DFT results

## gas-phase reaction InCl2(NEtMe) → InCl2 + NEtMe
ωB97M(2)//PBE0-D3(BJ) results
remark: not checked against measurements
bond dissociation enthalpy, ΔH_298: 242.4 kJ mol⁻¹

## Al2O3 on In0.5Ga0.5As(001) with As termination, O on As's site with added H (charge 0; 4.4 Å into the In0.5Ga0.5As from the interface; nearest its centre are H at 0.5 Å, O at 0.5 Å and Ga at 2.1 Å) in a stack
PBEsol on HSE06 geometries results
remark: atoms' shifts narrowly missed their lab check; one small model of the interface; the alloy is an ordered stand-in
defect-induced initial-state Ga 2p core-level shift for one atom 2.1 Å from the defect center: -0.06 eV
defect-induced initial-state In 3d core-level shift for one atom 2.4 Å from the defect center: 0.14 eV
defect-induced initial-state Ga 2p core-level shift for one atom 2.7 Å from the defect center: -0.84 eV
defect-induced initial-state In 3d core-level shift for one atom 3.4 Å from the defect center: 0.36 eV
defect-induced initial-state As 3d core-level shift for one atom 3.6 Å from the defect center: 0.03 eV
defect-induced initial-state As 3d core-level shift for one atom 3.7 Å from the defect center: -0.05 eV

## InGaZnO4 in a low-density amorphous state at 5.53 g/cm³, In atom (neighbours O at 2.07, 2.09, 2.22, 2.32, 2.35 and 2.39 Å; nearest metal Ga at 2.91 Å; 3.73 Å from the defect) at interstitial H (charge 0; as H on metal; nearest metals Zn at 1.8 Å, Zn at 1.8 Å, Zn at 3.4 Å, Zn at 3.4 Å and Ga at 3.5 Å)
HSE06 on r2SCAN geometries results
remark: a learned potential made the glass; this form is never the stable one in HSE06
s-orbital spin population in the atom's PAW sphere: -0.001 electrons
spin-up minus spin-down p occupancy of the atom's PAW sphere: -0.001 electrons
d-orbital spin population in the atom's PAW sphere: 0.000 electrons

## an extra O atom in amorphous Al60Ti40, in one cell, at the highest saddle of the easiest endless path, with nearby atoms Al 1.89, Ti 2.00, Ti 2.00, Al 2.04 Å away, without zero-point energy
PBEsol on rescaled r2SCAN geometries results
remark: not checked against measurements; for H in metallic glasses such barriers are mostly above the measured ones; a learned potential made the glass
E_a,perm (per atom, vs. triplet O2 gas): -2.96 eV
energy barrier to diffusion E_diff: 1.78 eV